Computed values

1. InGa3As2Sb2 in #25: SCAN (remark: doubtful: it includes the strain energy of another functional's geometry) formation energy per atom -0.2 eV per atom
2. CdHgZn2Te4 in #8: r2SCAN formation energy per atom -0.4 eV per atom
3. Cr5Cu in #123: r2SCAN formation energy per atom 0.4 eV per atom
4. KTlCdHfS4 in I222: HSE06 formation energy per atom -1.1 eV per atom
5. InAl2GaP3Sb in #44: HSE06 formation energy per atom -0.4 eV per atom
6. Be8ZrTa3 in #69: r2SCAN formation energy per atom -0.2 eV per atom
7. CuNi5Zn2 in I4/mmm: r2SCAN formation energy per atom -0.1 eV per atom
8. LiNbPt2 in #123: TM formation energy per atom -0.6 eV per atom